Computed values

We ran r2SCAN+rVV10 on rev-vdW-DF2 geometries on an ordered monolayer of the thiol C6H5F9S (R-SH → RS* + ½ H2, R = 1H,1H,2H,2H-perfluorohexyl) on unmodified platinum (111) (2.5 molecules per nm², 1 per cell) (remark: this kind of calculation missed its lab check; such changes were mostly too negative) and found that its change in work function on coating is -0.72 eV.
When gaseous Hf(NMe2)3(OSiH3)⁻ (doublet, anion of: tris(dimethylamido)(siloxo)hafnium) is calculated with ωB97X-D3(BJ) (remark: the ion is at best metastable), the shortest Hf-N distance (center to ligand) is 2.097 Å, the longest Hf-N distance (center to ligand) is 2.130 Å, the Hf-O distance is 2.066 Å, the smallest N-Hf-N angle is 93 degrees, the largest N-Hf-N angle is 124 degrees and the smallest N-Hf-O angle is 94 degrees.
When gaseous TiCl4(py) (name: tetrachloro(pyridine)titanium) is calculated with ωB97M-V//ωB97X-D3(BJ) (remark: not checked against measurements; far from the other functionals), the adiabatic electron affinity is 2.83 eV and the anion vertical detachment energy is 3.22 eV.
We ran binary-encounter-Bethe (BEB) theory on G0W0 levels//ωB97X-D3(BJ) on gaseous GeClI (name: chloroiodogermylene) (remark: not checked against measurements) and found that its total electron-impact ionization cross section at 70 eV is 12.7 Å², its total electron-impact ionization cross section at 100 eV is 11.6 Å², its total electron-impact ionization cross section at 200 eV is 8.46 Å², its total electron-impact ionization cross section at 500 eV is 4.63 Å² and its total electron-impact ionization cross section at 1000 eV is 2.73 Å².
We ran LAK on r2SCAN geometries on a Ga atom (bonded to 4 O at 1.83 to 1.88 Å) (the lower in coupling of 2 such) in amorphous In-Ga oxide (In:Ga = 1:5) (defect-free, quenched sample 6) (remark: such values missed their lab check; a learned potential made the glass) and found that its quadrupole coupling C_Q of ⁷¹Ga is 12.9 MHz.
We ran r2SCAN+rVV10 on a C atom (bonded to 2 H, N and C; one of 4 alike) of intact adsorbed SiH2(NEt2)2 on Cu(111) (clean surface) (coverage 0.67 per nm²) and found that its shortest bond length C-H is 1.09 Å, its longest bond length C-H is 1.10 Å, its bond length C-N is 1.46 Å, its bond length C-C is 1.52 Å and its height above the adsorbate-free surface's top heavy atom is 3.9 Å.
We ran r2SCAN+rVV10//rev-vdW-DF2 on the surface reaction MoO2Cl2(ads) + Si(ads) → MoO2Cl(ads) + SiCl(ads) on Mo(321) bearing 5.4 preadsorbed Si per nm² (1.11 nm² cell) (remark: the same calculation in rev-vdW-DF2 missed its lab check on clean surfaces' barriers; it may split as it lands; the barrier may be too low, as DFT didn't follow the whole path) and found that its activation barrier from the separately adsorbed reactants is 1.01 eV.
When tantalum substituted on the Al sublattice at the symmetric (112)[1-10] tilt grain boundary in θ-CuAl2 (1.21 solute atoms per nm²) is calculated with r2SCAN (remark: not checked against measurements; may include another fault beside the boundary; a lower structure may exist), the segregation energy from the same sort of site in bulk CuAl2 (negative if bound) (most stable site) is -0.50 eV.
We ran PBEsol ΔSCF on r2SCAN+rVV10 geometries on an N atom (bonded to 2 C and Hf; one of 3 alike) of intact adsorbed Hf(NMe2)4 on AlN(10-10), with one F on each top Al and one H on each top N (coverage 1.08 per nm²) (remark: its lab check passed, but had no case like this) and found that its core-level N 1s binding energy (from the vacuum level of the adsorbate-free surface, calibrated to one measured line) is 403.74 eV and its core-level N 1s binding-energy shift (relative to the substrate's own line) is 0.23 eV.
When the H-terminated 2×1 diamond(100) surface (one H per dimer atom) carrying 1.0 adsorbed HCl per nm² (1.01 nm² cell) is calculated with r2SCAN+rVV10 (remark: a rebuilt layer, which a real surface needn't reach), the mean Bader charge (added Cl bonded to 1 C) is -0.33 e and the mean Cl-C bond length (added Cl bonded to 1 C) is 1.822 Å.
We ran transition-state theory on r2SCAN+rVV10 on the reaction O-AlEt2* + H2O → O-AlEt(OH)* + C2H6 (co-reactant's ligand exchange; following O-H* + AlEt3 → O-AlEt2* + C2H6; the grafted Al is bonded to one O and one OH of the surface) on amorphous Ta2O5 with 4.7 OH per nm² (1.27 nm² cell) (remark: this method missed its lab check on barriers; a lower path may exist; one patch of a glass that a learned potential made) and found that its log10 of the rate of crossing the barrier in s⁻¹ (from the gas at 1 Torr, per free site, 200 °C) is 1.5, its log10 of the rate of crossing the barrier in s⁻¹ (from the gas at 1 Torr, per free site, 300 °C) is 1.7, its log10 of the rate of crossing the barrier in s⁻¹ (from the gas at 1 Torr, per free site, 400 °C) is 1.7, its log10 of the rate constant of crossing the barrier in s⁻¹ (from the adsorbed state, 100 °C) is 1.0, its log10 of the rate constant of crossing the barrier in s⁻¹ (from the adsorbed state, 200 °C) is 3.5 and its log10 of the rate constant of crossing the barrier in s⁻¹ (from the adsorbed state, 300 °C) is 5.1.
When the etch step (*Ge)2GeCl2 + H2O(g) → (*Ge)GeCl2(OH) + *GeH (H2O breaking the Ge-Ge back bond; once the site has reacted with 1 Cl2) on Cl/Ge(100)-(2×1) with Cl-Ge-Ge-Cl dimers (1.28 nm² cell) is calculated with r2SCAN+rVV10 (remark: includes the strain of a crowded layer), the change in the cell's outward dipole (with the products adsorbed, from the surface before the step) is 0.05 e Å.
We ran HSE06-D3(BJ)//r2SCAN+rVV10 on the ligand transfer F* + SiCl4 → Cl* + SiFCl3, which hands Cl to a top Ga atom (originally bonded to 5 F; already with 1 Cl in place of as many F) on GaF3(01-12) at its fivefold site (2.01 nm² cell) (remark: r2SCAN+rVV10 missed its lab check on barriers; a higher saddle may lie on the way; other bonds change too; the saddle covers only a later part of the step; the saddle covers only part of the step) and found that its reverse barrier (from the adsorbed products) is 0.49 eV.
We ran binary-encounter-Bethe (BEB) theory on G0W0 levels//ωB97X-D3(BJ) on gaseous ZnCpMe (name: (cyclopentadienyl)(methyl)zinc) (remark: not checked against measurements) and found that its electron energy at the peak of the ionization cross section is 77 eV.
We ran HSE06 on r2SCAN geometries on an O atom (bonded to 4 In; 3.62 Å from the defect) at interstitial H (charge -1; as a hydroxyl; nearest metals Zn at 2.6 Å, In at 2.6 Å, In at 2.7 Å, In at 2.8 Å and In at 2.8 Å) in amorphous indium-zinc oxide (5:1 In:Zn) (remark: such values missed their lab check; a learned potential made the glass; it may ionize in a larger cell; metals trap two of the electrons, and in HSE06 such forms are almost never as stable as charge +1; includes a lasting rearrangement of the glass) and found that its quadrupole coupling C_Q of ¹⁷O is 2.17 MHz.
When Os diffusion by exchange with a vacancy in tungsten carbide (WC) (P-6m2) (on W's site, paired with a vacancy of W) is calculated with optB86b-vdW on r2SCAN geometries (remark: the same calculation in r2SCAN missed its lab check), the activation energy of diffusion at a fixed vacancy concentration is 3.87 eV.
We ran r2SCAN+rVV10//rev-vdW-DF2 on the reaction CH2NH* → CH2* + NH* on Al-terminated D023-ZrAl3(110) (remark: not checked against measurements) and found that its reaction energy (each species adsorbed separately) is -1.42 eV.
When vacancy-mediated W diffusion on the Ta sublattice in rock-salt tantalum carbide (path: the lowest for long-range travel) is calculated with PBEsol (remark: a rival form or path lies close; not checked against measurements), the lowest principal value of the saddle's elastic dipole less the ground state's orientation average (positive if it expands the crystal) is -0.3 eV, the middle principal value of the saddle's elastic dipole less the ground state's orientation average (positive if it expands the crystal) is 11.0 eV and the highest principal value of the saddle's elastic dipole less the ground state's orientation average (positive if it expands the crystal) is 35.8 eV.
When the antipolar Pbca phase of ZrO2 (clamped to the polar phase's (011) plane at -3% biaxial strain, in its own lowest orientation) is calculated with LDA (remark: not checked against measurements), the shortest edge of the pseudocubic cell is 5.007 Å, the middle edge of the pseudocubic cell is 5.020 Å and the longest edge of the pseudocubic cell is 5.057 Å.
We ran PBEsol on HSE06 geometries on a pair made of an O dopant on a P site and a S dopant on a P site in indium phosphide (InP) (charge +1, spin 1/2, about Cs symmetry, nucleus: In with 1 O at 2.31 Å, 2 P at 2.58 Å and 1 S at 2.72 Å, with the most spin) (remark: this charge is never the stable one; the isotropic part lacks core polarization) and found that its isotropic ¹¹⁵In hyperfine coupling a is 1715 MHz and its axial ¹¹⁵In hyperfine coupling b (A∥ = a + 2b) is 23.8 MHz.
When one Au adatom at the triangular-microfaceted B step of the Al(111) surface is calculated with transition-state theory on r2SCAN+rVV10 (remark: this method missed its lab check on barriers; only a scale, as the barrier is under 3 kT), the rate per path of hopping on the terrace (250 °C) is 1.3e+11 s⁻¹ and the rate per path of hopping on the terrace (400 °C) is 2.3e+11 s⁻¹.
We ran binary-encounter-Bethe (BEB) theory on G0W0 levels//ωB97X-D3(BJ) on gaseous AlMe2(OSiH3) (name: dimethyl(siloxo)aluminium) (remark: not checked against measurements) and found that its total electron-impact ionization cross section at 12 eV is 0.312 Å², its total electron-impact ionization cross section at 15 eV is 1.92 Å², its total electron-impact ionization cross section at 20 eV is 5.67 Å², its total electron-impact ionization cross section at 30 eV is 10.8 Å², its total electron-impact ionization cross section at 50 eV is 14.6 Å² and its total electron-impact ionization cross section at 70 eV is 15.2 Å².
When a Mg dopant on a Ti site in rutile titanium dioxide (net spin 0 μB at charge 0 and 1 μB at charge -1, in a metastable form at charge -1) is calculated with DD-r2SCAN (remark: the same atoms are lower as another defect; one charge is never the lowest (negative U); depends on the cell's size; the host also self-traps holes; from an extrapolated curve; such barriers missed their lab check, and real ones can be far lower), the Marcus capture barrier (hole capture at charge -1) is 1.41 eV.
We ran r2SCAN with HSE06 band edges on a Cl dopant on a P site in ordered Ga0.25Al0.75P (P-43m) (an ordered alloy) (remark: a further charge may be stable) and found that its highest stable charge is 2 e and its lowest stable charge is 0.00 e.